r2SCAN predicts that an O atom (bonded to 3 Ga; 3.96 Å from the defect) at interstitial H (charge -1; as a hydroxyl; nearest metals Ga at 2.6 Å, Ga at 2.6 Å, Zn at 3.1 Å, Zn at 3.1 Å and Zn at 3.2 Å) in amorphous InGaZnO4 (cooled at 3 K/ps) (remark: such values missed their lab check; a learned potential made the glass; metals trap two of the electrons, and in HSE06 such forms are almost never as stable as charge +1; includes a lasting rearrangement of the glass) has a C_Q(¹⁷O) of 6.25 MHz and an asymmetry parameter η of the electric field gradient tensor of 0.12.

HSE06 on r2SCAN geometries predicts that an O atom (bonded to 2 In and 1 Ga; 2.43 Å from the defect) at an O vacancy holding two H (charge 0; as two H on metals; the missing O was bonded to 3 In and 1 Ga; nearest metals Ga at 1.9 Å, In at 2.3 Å, In at 2.3 Å, In at 2.4 Å and In at 3.5 Å) in amorphous In-Ga-Zn-O (In:Ga:Zn = 5:1:3) (remark: such values missed their lab check; a learned potential made the glass) has a C_Q(¹⁷O) of 5.40 MHz.

HSE06 on r2SCAN geometries predicts that an O atom (bonded to 4 In; 3.06 Å from the defect) at an O vacancy (charge 0; the missing O was bonded to 1 In and 2 Ga; nearest metals Ga at 1.6 Å, In at 1.6 Å, Ga at 2.7 Å, Ga at 3.0 Å and In at 3.2 Å) in amorphous InGaO_x (In/Ga = 1/1) (remark: such values missed their lab check; a learned potential made the glass) has a C_Q(¹⁷O) of 1.63 MHz.

r2SCAN gives an O atom (bonded to 1 In and 2 Ga; 3.56 Å from the defect) at an O vacancy (charge 0; the missing O was bonded to 1 In and 2 Ga; nearest metals In at 1.6 Å, Ga at 1.7 Å, Ga at 2.9 Å, In at 3.1 Å and Zn at 3.4 Å) in amorphous In-Ga-Zn-O (In:Ga:Zn = 1:2:1) (remark: such values missed their lab check; a learned potential made the glass; includes a lasting rearrangement of the glass) a C_Q(¹⁷O) of 5.00 MHz and an asymmetry parameter η of the electric field gradient tensor of 0.19.

HSE06 on r2SCAN geometries gives an O atom (bonded to 4 Zn; 3.73 Å from the defect) at interstitial H (charge +1; as a hydroxyl; nearest metals Zn at 2.2 Å, Zn at 2.4 Å, Zn at 2.5 Å, In at 2.6 Å and In at 2.7 Å) in amorphous InZnO_x (In/Zn = 1/1) (remark: such values missed their lab check; a learned potential made the glass; includes a lasting rearrangement of the glass) a C_Q(¹⁷O) of -2.43 MHz.

LAK on r2SCAN geometries gives an O atom (bonded to 2 In and 2 Zn; 2.57 Å from the defect) at an O vacancy holding one H (charge +1; as H on metal; the missing O was bonded to 2 In and 2 Zn; nearest metals Zn at 1.8 Å, Zn at 1.9 Å, In at 2.0 Å, In at 2.6 Å and In at 3.7 Å) in amorphous In-Ga-Zn-O (In:Ga:Zn = 4:2:3) (remark: such values missed their lab check; a learned potential made the glass) a C_Q(¹⁷O) of 1.97 MHz.

r2SCAN gives an O atom (bonded to 2 In and 1 Ga; 3.60 Å from the defect) at an O vacancy holding one H (charge -1; as H on metal; the missing O was bonded to 2 In and 1 Ga; nearest metals Ga at 1.5 Å, In at 1.7 Å, In at 2.3 Å, Ga at 3.8 Å and In at 3.9 Å) in amorphous In-Ga-Zn-O (In:Ga:Zn = 2:1:1) (remark: such values missed their lab check; a learned potential made the glass; metals trap two of the electrons, and in HSE06 such forms are almost never as stable as charge +1) a C_Q(¹⁷O) of 3.74 MHz and an asymmetry parameter η of the electric field gradient tensor of 0.18.

LAK on r2SCAN geometries predicts that an O atom (bonded to 2 In and 1 Ga at 1.84 to 2.23 Å) in amorphous In-Ga-Zn-O (In:Ga:Zn = 2:2:1) (defect-free, quenched sample 8) (remark: such values missed their lab check; a learned potential made the glass) has a C_Q(¹⁷O) of 2.85 MHz.